Within r2SCAN+rVV10, Ba₂PtS₃ [Immm] is found to have a plasma energy ħω_p of 2.71 eV, a r.m.s. Fermi speed of 4.67 ×10⁵ m/s, a λ × ρ_0 of 40.9 ×10⁻¹⁶ Ω m², a minimum plasma frequency of 0.34 eV, a highest plasma frequency ω_p in any direction of 4.63 eV and a ρ_0λ along the best axis of 14.5 ×10⁻¹⁶ Ω m².
Th₂Al₇ [Pbam] was studied in r²SCAN, where its V/N equals 21 A^3/atom.
Ni₅RuRh₄ [C2/m] was studied in r²SCAN, where its principal component of the electric field gradient at the ruthenium site equals 0.65 ×10²¹ V/m², its η of the EFG at Ru equals 0.16, its Ru quadrupolar coupling magnitude equals 7.22 MHz and its highest Ru NQR frequency equals 2.16 MHz.
Cu₄Sn₂S₅ [R-3m] was studied in r²SCAN, where its lightness (L*) equals 69, its CIELAB a* (+ red, − green) equals -7, its CIELAB yellow-blue coordinate b* equals -6 and its chroma (C*_ab) equals 9.
Within HSE, Na₃NiGa₂O₆ [C2/m] is found to have a computed band-gap energy of 2.3 eV.
Within r²SCAN, MgMoPt₂ [P4/mmm] is found to have a spectral reflectance R(λ) at 450 nm of 57 %, a spectral reflectance R(λ) at 550 nm of 58 %, a spectral reflectance R(λ) at 633 nm of 63 % and a spectral reflectance R(λ) at 650 nm of 63 %.
Within HSE, CsRbPdH2 [R3m] is found to have a computed band-gap energy of 2.7 eV.
NaLa2IrO6 [P21/c] was studied in r²SCAN, where its magnetization M equals 0.0 μB per atom.
CsMnSeBr₆ [P1] was studied in r2SCAN+U+rVV10, where its average Cs Bader charge equals 0.86 e, its average Mn Bader charge equals 1.30 e, its average Se Bader charge equals 0.65 e and its average Br Bader charge equals -0.47 e.
Bi₃As [Pmm2] was studied in r2SCAN+rVV10, where its formation enthalpy equals 0.0 eV/atom.
Within r²SCAN, Sc₂Ti₄Al₃C₃ [C2/c] is found to have a 46 component of the elastic stiffness tensor in Voigt notation of -0.8 GPa.
Within r2SCAN+U, MnVO₄·H₂O [C2/c] is found to have an average atomic basin volume of manganese from Bader analysis of 8.2 Å3, an average atomic basin volume of vanadium from Bader analysis of 7.5 Å3, an average atomic basin volume of oxygen from Bader analysis of 16.2 Å3 and an average atomic basin volume of hydrogen from Bader analysis of 1.8 Å3.
Within r2SCAN+U+rVV10 shifted to the HSE06 gap, chromium(III) fluoride [C2/m] is found to have a RI (long-wavelength limit) of 1.56, an electronic dielectric constant of 2.44, an index of refraction n for 589 nm light of 1.58, a birefringence in the long-wavelength limit of 0.078, a refractive-index anisotropy at 589 nm of 0.082 and an Abbe number of 56. Experiment gives CrF3 (R-3c) a refractive index of 1.582 (at 589 nm, greatest principal value).
Fe₂Pt₉Au [P4/mmm] was studied in r²SCAN, where its average Fe Bader charge equals 1.06 e, its average Pt Bader charge equals -0.24 e and its average Au Bader charge equals 0.03 e.
CsRb2TiF7 [P4/mbm] was studied in r²SCAN, where its E(VB) − E(VB−1) equals 0.00 eV.
Within HSE, C12H12CdO6 [C2/c] is found to have a computed direct gap E_g^dir of 3.13 eV and a bandgap calculated with spin–orbit coupling (SOC) of 3.13 eV.
CaPt₃Ga₄ [P4/mmm] was studied in r²SCAN, where its volume-normalised absorption cross-section of a small spherical particle in water over 400–700 nm equals 29 μm²/μm³ and its volume-normalised absorption cross-section of a small spherical particle in water over 700–1350 nm equals 2.5 μm²/μm³.
Pd₅AuP [P4/mmm] was studied in r²SCAN, where its lightness (L*) equals 79, its CIELAB a* (+ red, − green) equals 0.00, its CIELAB yellow-blue coordinate b* equals 5 and its chroma (C*_ab) equals 5.
Within r²SCAN, Pb₂CdPtO₆ [Cmmm] is found to have a distance between the nearest platinum and oxygen atoms of 1.98 angstrom, a distance between the nearest lead and oxygen atoms of 2.20 angstrom and a distance between the nearest cadmium and oxygen atoms of 2.33 angstrom.
Within r²SCAN, CoRhP [P4/nmm] is found to have a PDOS(E_F) of cobalt 3d orbitals per eV per atom of Co of 0.91, a PDOS(E_F) of rhodium 4d orbitals per eV per atom of Rh of 0.57 and a PDOS(E_F) of phosphorus 3p orbitals per eV per atom of P of 0.11.
La₂Pd₂O₅ [P4₂/m] was studied in r²SCAN, where its effective mass of holes in the a–b plane equals 7.2 mₑ and its hole effective mass along the c axis equals 2.7 mₑ.
Zn3TeSe2 [Cc] was studied in r2SCAN+rVV10, where its 44 component of the elastic stiffness tensor in Voigt notation equals 24.6 GPa, its 55 component of the elastic stiffness tensor in Voigt notation equals 24.4 GPa, its 66 component of the elastic stiffness tensor in Voigt notation equals 31.7 GPa, its 15 component of the elastic stiffness tensor in Voigt notation equals 10.0 GPa, its 25 component of the elastic stiffness tensor in Voigt notation equals -10.0 GPa and its 35 component of the elastic stiffness tensor in Voigt notation equals -0.1 GPa.
Within r²SCAN, YSc₃C₂Se₂ [P3m1] is found to have an Im ε_inter at ħω = 0.5 eV of 0.01, an Im ε_inter at ħω = 0.75 eV of 0.65, an Im ε_inter at ħω = 1 eV of 5.5, an Im ε_inter at ħω = 1.25 eV of 5.2, an Im ε_inter at ħω = 1.5 eV of 5.9 and an Im ε_inter at ħω = 2 eV of 9.8.
CsIn₂AcBr₆ [R3] was studied in r2SCAN+rVV10 shifted to the HSE06 gap, where its ordinary refractive index at 589 nm equals 2.04 and its refractive index for 589 nm light polarised parallel to the c-axis equals 2.02.